Calculated properties

## η-NTi4Zn2
r²SCAN results
number of 3d electrons per titanium atom in filled states: 3.0
centre of gravity of the occupied Ti 3d states with respect to the Fermi energy: -1.66 eV
number of 3d electrons per zinc atom in filled states: 9.9
centre of gravity of the occupied Zn 3d states with respect to the Fermi energy: -7.63 eV
number of 2p electrons per nitrogen atom in filled states: 4.2
centre of gravity of the occupied N 2p states with respect to the Fermi energy: -4.78 eV

## La6PS2Se3 (C2/m)
r2SCAN+rVV10 results
La 5d contribution to N(E_F) in states per eV per La atom: 0.70
La 4f contribution to N(E_F) in states per eV per La atom: 0.15
P 3p contribution to N(E_F) in states per eV per P atom: 0.065
Se 4p contribution to N(E_F) in states per eV per Se atom: 0.067
S 3p contribution to N(E_F) in states per eV per S atom: 0.044

## C12H15O2S4Sb (P-1)
r2SCAN+rVV10 results
formation energy from the elements: -0.13 eV per atom

## AuBaCaSi3 (Fmmm)
r²SCAN results
absorption cross section per unit volume of a small sphere in water from 400 to 700 nm: 11 μm²/μm³
absorption cross section per unit volume of a small sphere in water from 700 to 1350 nm: 5.8 μm²/μm³

## AcFe2O6Y (Cm)
r2SCAN+U shifted to the HSE06 gap results
long-wavelength refractive index: 2.20
electronic dielectric constant: 4.85
RI at 589 nm: 2.28
long-wavelength birefringence: 0.030
birefringence Δn at 589 nm: 0.029
reciprocal dispersive power: 20

## O7STeTh (P21/c)
r2SCAN+rVV10 shifted to the HSE06 gap results
energy at which direct absorption first reaches 1 per micrometre: 5.91 eV
theoretical blueshift of the absorption onset from the bandgap: 0.01 eV
energy at which direct absorption first reaches 10 per micrometre: 5.96 eV
linear absorption coefficient (direct transitions, 589 nm): 0.00 per μm
photovoltaic efficiency limit of a 0.5 μm film from direct optical transitions: 0.0 %

## Al4Ca2Cu3Zn (P-4m2)
r²SCAN results
stiffness coefficient c11: 126 GPa
stiffness coefficient c12: 35.1 GPa
stiffness coefficient c13: 60.9 GPa
stiffness coefficient c33: 111 GPa
stiffness coefficient c44: 23.1 GPa
stiffness coefficient c66: 34.3 GPa

## AlPt5Sc2 (Pbam)
r²SCAN results
450 nm reflectance: 56 %
550 nm reflectance: 60 %
633 nm reflectance: 58 %
650 nm reflectance: 58 %

## F10Sr4Yb (I4/mmm)
r²SCAN results
formation energy from the elements: -4.19 eV per atom

## NbIrGe (Pnma)
r²SCAN results
unscreened free-carrier plasma energy ħω_p: 1.82 eV
minimum Drude plasma frequency over polarization directions: 1.54 eV
ħω of the lowest plasmon: 22.43 eV
solar absorptivity of the opaque material: 44 %
luminous transmittance of a 10 nm thick film: 17 %
spectral extent of optical hyperbolicity: 0.00 eV

## AcClO2Pb (I4mm)
r2SCAN+rVV10 results
ab-plane effective electron mass: 0.34 mₑ
electron effective mass along c: 3.1 mₑ

## 2H-MoS2 (P63/mmc)
r2SCAN+rVV10 results
number of 4d electrons per molybdenum atom in filled states: 5.1
band center ε_4d − E_VBM of occupied Mo states: -3.70 eV
number of 3p electrons per sulfur atom in filled states: 4.3
band center ε_3p − E_VBM of occupied S states: -3.94 eV